Calculated properties

* α-cristobalite SiO2(101) surface with 4.9 single silanol groups per nm², band of the torsion of OH bonded to Ta (mixed with the Ta-O stretch of OH bonded to Ta; the higher in wavenumber of 2 such; one mode per cell) at the reacting site before the step Ta-O-H* + HfCl4 → Ta-O-HfCl3* + HCl (earlier: TaCl5 binds at O-H and loses Cl as HCl, then H2O replaces the grafted group's Cl with OH, releasing HCl (four times)), A_cell = 1.6 nm²: r2SCAN+rVV10 (remark: such values missed their lab check in r2SCAN+rVV10; less sure, as it couples to atoms that were held) harmonic frequency ω 767 1/cm
* NH2/NH-terminated β-Si3N4(0001) (6.0 NH2 nm⁻², 6.0 NH nm⁻²), band of the antisymmetric N-H stretch of weakly hydrogen-bonded NH2 bonded to Si (5 modes per cell) at the reacting site before the step N-MoF5* + N2H4 → N-MoF4(NHNH2)* + HF (earlier: MoF6 binds at N-H and loses F as HF; one surface proton had also moved), A_cell = 1.5 nm²: rev-vdW-DF2 (remark: such values missed their lab check in r2SCAN+rVV10) ω_harm (intensity-weighted mean) 3502 1/cm
* Si(111), with one H on each top Si atom, band of the bend of SiH bonded to three Si (8 modes per cell) at the reacting site after the step Si-H* + SiMe3(NMe2) → Si-SiMe3* + HNMe2, 1.2 nm² cell: GGA-PBEsol (remark: the product may have lower forms) ω_harm (intensity-weighted mean) 599 1/cm